Computed values

Task: estimate the DFT-PBEsol result for ReMoO6 in P4/mmm (2.5 GPa).
Answer: lattice constant a 3.763 Å, lattice constant c 7.536 Å, density 5.884 g/cm³, mean distance to the nearest neighbour 1.873 Å and mean distance from the Re site to its 6 nearest neighbours 1.874 Å